Simulation summary

We ran r2SCAN+rVV10 on Zn_4 cluster on α-cristobalite SiO2(101) with 4.9 single silanols per nm² (unreacted with the surface) (remark: this method missed its lab check; the flat form isn't level) and found that its energy of the heaped or upright form less the flat-lying form is -0.61 eV.
When Fe_5 cluster on the hydroxylated (-111) surface of monoclinic HfO2 with 2.3 nm⁻² terminal OH and 2.3 nm⁻² bridging OH (unreacted with the surface) is calculated with r2SCAN+rVV10 (remark: this method missed its lab check; rests on an intact structure that is metastable against reacting with the surface; the flat form isn't level), the energy of the heaped or upright form less the flat-lying form is -0.92 eV.
We ran rev-vdW-DF2 on an adsorbed manganese cluster of 3 atoms on single-layer MoTe2 (unreacted with the surface) (remark: the same calculation in r2SCAN+rVV10 missed its lab check; an atom lies within the surface; rests on an intact structure that is metastable against reacting with the surface; its magnetic state differs between methods) and found that its energy of the heaped or upright form less the flat-lying form is -1.39 eV.
We ran r2SCAN+rVV10 on a 3-atom antimony cluster supported on monolayer HfS2 in the 1T phase (unreacted with the surface) (remark: this method missed its lab check) and found that its energy of the heaped or upright form less the flat-lying form is 1.23 eV.
We ran DFT (PBEsol) on an adsorbed magnesium cluster of 6 atoms on clean InP(110) (unreacted with the surface) (remark: the same calculation in r2SCAN+rVV10 missed its lab check; a larger cell may hold a lower, longer shape; the flat form isn't level) and found that its energy of the heaped or upright form less the flat-lying form is 0.57 eV.
We ran rev-vdW-DF2 on an adsorbed ruthenium cluster of 4 atoms on clean GaN(10-10) (unreacted with the surface) (remark: the same calculation in r2SCAN+rVV10 missed its lab check; a larger cell may hold a lower, longer shape; its magnetic state differs between methods) and found that its energy of the heaped or upright form less the flat-lying form is 0.85 eV.
We ran HSE06+D3(BJ)//r2SCAN+rVV10 on Mg_6 supported on CH3-passivated Si(111), every top-layer Si atom capped by a single CH3 (unreacted with the surface) (remark: the same calculation in r2SCAN+rVV10 missed its lab check; a larger cell may hold a lower, longer shape; the heaped form may be barely stable, or a saddle) and found that its energy of the heaped or upright form less the flat-lying form is -0.06 eV.
When a 5-atom Co cluster on bare IrO2(110) (unreacted with the surface) is calculated with r2SCAN+rVV10 (remark: this method missed its lab check; may include a change of the surface itself; the thin slab distorts), the energy of the heaped or upright form less the flat-lying form is 0.19 eV.